formula; symmetry; system; theory; remark; result
orthorhombic CuIrLaCa; Amm2, orthorhombic; -; r2SCAN; -; "DOS within ~0.2 eV of E_F 0.533 states/eV per atom; Fermi velocity averaged over the Fermi surface 4.190 10⁵ m/s; polarization-averaged intraband plasma energy 3.679 eV; direction-averaged ρλ 18.29 10⁻¹⁶ Ω m²"
Cu2Si; Cmcm; -; r2SCAN+rVV10; -; "DOS within ~0.2 eV of E_F 0.187 states/eV per atom; polarization-averaged intraband plasma energy 5.525 eV; direction-averaged ρλ 15.23 10⁻¹⁶ Ω m²; E − E(P-62m) -9.24 meV/atom"
trigonal SnGeSi; P-3m1, trigonal; (0001) in-plane biaxial strain of +4.5%, no out-of-plane cell relaxation; rSCAN; -; DOS within ~0.2 eV of E_F 0.049 states/eV per atom
WRuAl2; Cmcm; -; PBEsol; -; DOS within ~0.2 eV of E_F 0.783 states/eV per atom
orthorhombic Sc₃As₂S; Immm, orthorhombic; -3% isotropic strain within the (100) plane; LDA; doubtful: the average over energy may be far from the value at the Fermi level itself, and can even change the other way; DOS within ~0.2 eV of E_F 0.286 states/eV per atom
cubic Ni₂ZrMg; Fm-3m, cubic; under +2.25% shear between [001] and [110]; vdW-DF2; -; "DOS within ~0.2 eV of E_F 0.746 states/eV per atom; Fermi velocity averaged over the Fermi surface 4.342 10⁵ m/s; strain energy 1.503 meV/atom; τ 1.251 GPa"
tetragonal Nb₃Se₂; I4/mmm, tetragonal; -; SCAN+rVV10; -; DOS within ~0.2 eV of E_F 0.375 states/eV per atom
rhombohedral NbHf₂Se₆; R-3, rhombohedral; -; r2SCAN+D3(BJ); -; DOS within ~0.2 eV of E_F 0.477 states/eV per atom
tetragonal ZnIn₃Ca; I4mm, tetragonal; -; r2SCAN; -; "DOS within ~0.2 eV of E_F 0.206 states/eV per atom; polarization-averaged intraband plasma energy 4.895 eV; intraband plasma frequency ω_p (E ∥ ab) 5.671 eV; c-axis Drude plasma frequency 2.748 eV; direction-averaged ρλ 22.77 10⁻¹⁶ Ω m²; basal-plane ρλ 17.29 10⁻¹⁶ Ω m²"
InAl3N3Sb; Pm; on the lattice of InAl3N3As; r2SCAN+SOC; -; DOS within ~0.2 eV of E_F 0.121 states/eV per atom
cubic Sc₄P₃Se; Pm-3m, cubic; with the lattice vectors of Sc₄As₃Se; r2SCAN; -; DOS within ~0.2 eV of E_F 0.225 states/eV per atom
YAu2Si2; I4/mmm; on the lattice of YFe2Si2; LDA; -; DOS within ~0.2 eV of E_F 0.209 states/eV per atom
tetragonal PtHf₂H₂; I4/mmm, tetragonal; -; OFR2; -; DOS within ~0.2 eV of E_F 0.629 states/eV per atom
tetragonal Cu₂MoMg; P4/mmm, tetragonal; -; BLYP; -; "DOS within ~0.2 eV of E_F 0.481 states/eV per atom; Fermi velocity averaged over the Fermi surface 5.462 10⁵ m/s"
orthorhombic Sn₂Cd₂HgTe₅; Imm2, orthorhombic; with the lattice vectors of HgPb₂Sn₂Te₅; r2SCAN+SOC; -; DOS within ~0.2 eV of E_F 0.279 states/eV per atom
orthorhombic Ga₂Se₂Te; Immm, orthorhombic; -; WC; doubtful; DOS within ~0.2 eV of E_F 0.430 states/eV per atom
L21 GaFe₂Mn; Fm-3m, cubic; -; LDA; not the ground state; "DOS within ~0.2 eV of E_F 0.511 states/eV per atom; Fermi velocity averaged over the Fermi surface 1.412 10⁵ m/s; spin polarization near the Fermi level 76.06 %; maximum spin magnetic moment on a single atom 2.164 Bohr magnetons"
PdCu2Ga; P4/mmm; -; PBEsol; -; "DOS within ~0.2 eV of E_F 0.438 states/eV per atom; Fermi velocity averaged over the Fermi surface 6.263 10⁵ m/s; G_Hill 52.02 GPa; Young's modulus (Voigt–Reuss–Hill average) 141.3 GPa; elastic stiffness coefficient c11 206.9 GPa; elastic stiffness coefficient c12 156.7 GPa"
ZrNbAlC; P-6m2; -; r2SCAN; -; DOS within ~0.2 eV of E_F 0.371 states/eV per atom
cubic niobium monoxide; Pm-3m, cubic; +0.5% [111] uniaxial strain; HSE12s; -; "DOS within ~0.2 eV of E_F 0.215 states/eV per atom; strain energy 0.346 meV/atom; uniaxial normal stress (compression negative) 1.853 GPa"
trigonal In₂Ti₆N; P-3m1, trigonal; with the lattice vectors of Ti₆Al₂N; PBEsol; -; DOS within ~0.2 eV of E_F 1.129 states/eV per atom
NiAs-type AlP; P63/mmc; at 4 GPa; LDA; -; "DOS within ~0.2 eV of E_F 0.163 states/eV per atom; Fermi velocity averaged over the Fermi surface 6.214 10⁵ m/s"
orthorhombic iridium monoboride; Cmcm, orthorhombic; -; LDA; -; "DOS within ~0.2 eV of E_F 0.119 states/eV per atom; E − E(P4/nmm) -9.42 meV/atom"
LaSc3N4; P4/mmm; on the lattice of YSc3N4; BLYP; -; DOS within ~0.2 eV of E_F 0.149 states/eV per atom